Calculated properties

Formula & Symmetry & System & Theory & Result \\
\hline
AlSbO4 & P2/c & on the lattice of AlVO4 & PBEsol & lowest zone-centre optic mode frequency (negative when imaginary) 180.5 cm-1; one-third of the trace of the high-frequency dielectric tensor 3.923; n$_∞$ (orientational average) 1.981 \\
MgCd$_3$O$_4$ & #215 & - & LDA & lowest zone-centre optic mode frequency (negative when imaginary) 79.56 cm-1 \\
B2 RhAl & Pm-3m & +2% uniaxial strain along [110] & vdW-DF-cx & lowest zone-centre optic mode frequency (negative when imaginary) 272.7 cm-1 \\
Sc3TiN4 & Cmmm & - & MACE-MPA-0 (machine-learned potential) & lowest zone-centre optic mode frequency (negative when imaginary) 118.0 cm-1 \\
A15 V$_3$Pt & #223 & - & PET-OMat-S (machine-learned potential) & lowest zone-centre optic mode frequency (negative when imaginary) 103.2 cm-1 \\
AlSb & P42/mnm & - & HSE06 & lowest zone-centre optic mode frequency (negative when imaginary) 20.58 cm-1 \\
AgNi2In & P63/mmc & - & SevenNet-0 (machine-learned potential) & lowest zone-centre optic mode frequency (negative when imaginary) 33.10 cm-1 \\
AgZn$_2$AlS$_4$ & #121 & - & PBEsol & lowest zone-centre optic mode frequency (negative when imaginary) 57.38 cm-1; one-third of the trace of the high-frequency dielectric tensor 6.189; n$_∞$ (orientational average) 2.488; birefringence n$_∥$ − n$_⊥$ relative to the optic axis -0.022 \\